First-principles data

MoSSe (Se-Mo-S upward) sliding atop MoSSe (S-Mo-Se upward) from AbA BcB to AbA CaC stacking (ε<sub>xx</sub> = ε<sub>yy</sub> = -2%, atomic planes listed from the bottom, A/B/C for anions and a/b/c for cations) was studied in r2SCAN+rVV10 (remark: not checked against measurements), where its interlayer sliding barrier per unit area equals 1.375 meV/Å^2, its maximum interlayer shear stress equals 378 MPa, its 2D elastic stiffness c<sub>11</sub> (single layer) equals 152.8 N/m and its 2D elastic stiffness c<sub>12</sub> (single layer) equals 35.0 N/m.